Simulation summary

We ran rev-vdW-DF2 on tin dibromide (space group Pnma, no. 62) (biaxially strained by -3.6% in the (001) plane) and found that its longest distance from Br to its first shell of neighbours is 2.932 Å and its strain normal to the (001) plane is 5.269 %.